The (1 1 0) surface of V2WFe (space group Fm-3m) (thickness t = 4.2 Å) was studied in DFT-PBEsol, where its surface energy equals 3.0 J/m2.